intermetallic ReIrBe2 [No. 225] was studied in DFT (r2SCAN), where its density equals 14.71 g/cm³, its energy above competing phases equals 384 meV/atom, its cohesive energy equals 5.67 eV/atom and its states at Fermi level equals 0.67 per eV per atom.